Computed values

[PBEsol+DMFT] Ru2PtPd (space group No. 123), keeping the Fe2PtPd lattice: largest paramagnetic-state d-shell local moment at long times = 0.270 μ_B, maximum equal-time d-shell moment = 1.617 μ_B, m*/m_band = 1.237
[optPBE-vdW] Hf2S (space group No. 194): theoretical band gap Eg = 0.00 eV
[DFT (r2SCAN)] CdSb2PbO6 (space group R3): atomic volume = 16.6 Å³ per atom
[SevenNet-l3i5 (machine-learned potential)] Co2RhNi3Cd6 (space group No. 71), keeping the Co2RhNi3Zn6 lattice (remark: without LO-TO splitting): maximum zone-center phonon frequency (no LO-TO splitting) = 301 cm-1
[DFT (r2SCAN)] Si4GeSn3 (space group No. 25): formation energy from the elements = 0.14 eV atom⁻¹
[hybrid DFT (HSE06)] PbSnSSe (space group No. 160), +2.4% biaxial strain in (0001), no Poisson relaxation (remark: doubtful: the cells may differ in a second way, such as a distortion that only some of them made, so their differences needn't come from the stated change): theoretical minimum direct band gap = 0.656 eV
[hybrid DFT (HSE06)] Sc2SiTe (space group No. 166), biaxially strained by -1% in the (10-10) plane (remark: without LO-TO splitting): maximum zone-center phonon frequency (no LO-TO splitting) = 323 cm-1
[DFT (r2SCAN)] CaMgTe2 (space group No. 166), biaxially strained by -2.4% in the (0001) plane: E_strain = 9.789 meV per atom, mean in-plane stress σ∥ (positive = tensile) = -2.283 GPa